Calculations on the (110) surface of Y4AgZn (P4/mmm) (5.0 Å film) with r2SCAN meta-GGA yield a DOS near E_F (about ±0.2 eV) of 1.080 states/eV per atom.